DFT results

| Crystal | Space group | Case | Theory | Remark | Result |
|---|---|---|---|---|---|
| Heusler AlRh₂Mn | - | (110) facet, 8.4 Å thick film | hybrid DFT (HSE06) | - | density of states N(E) averaged over approximately E_F ± 0.2 eV 0.223 states/eV per atom; DOS spin polarization near E_F -30.81 %; maximum site-projected spin moment 4.405 Bohr magnetons |
| AlIn₃As₂Sb₂ | R3m | Sn atom occupying an In lattice site (next to 1 As and 3 Sb), 1-in-12 replacement | hybrid DFT (HSE06) | doubtful: it includes the strain energy of another functional's geometry | energy of substitution 1.0 eV |